monoclinic Rb5PaSe5 (rubidium protactinium selenide) (C2/m) was studied in r2SCAN+rVV10, where its electron mass (along b) equals 29 m_e.
monoclinic Sr5V2N6 (strontium vanadium nitride) (C2/c) was studied in DFT-r2SCAN, where its electron mass (at 9° from [10−1]) equals 0.96 m_e, its electron mass (along b) equals 2.5 m_e and its electron mass (at 23° from the normal to the bc plane) equals 3.2 m_e.
rhombohedral Cs6BaBr8 (cesium barium bromide) (R-3) was studied in r2SCAN+rVV10, where its electron mass (in the ab plane) equals 0.42 m_e and its electron mass (along c) equals 0.41 m_e.
Within r2SCAN+rVV10, monoclinic Tl6I5Br (C2/m) is found to have an electron mass (at 18° from the normal to the ab plane) of 0.33 m_e and an electron mass (across that direction) of 0.32 m_e.